Computed values

Cu2ZnBr4 (#111) by PBEsol+D3(BJ)-ATM (remark: doubtful) → static dielectric constant 7.0
ordered NaMgP0.5As0.5 (#99) by DFT-PBEsol (remark: doubtful) → static dielectric constant 16.8
SrBi2O6 (P-31m) by DFT-PBEsol → static dielectric constant 11.7
SrCaTi2N4 (P4mm) by DFT-PBEsol (remark: doubtful) → static dielectric constant 35.4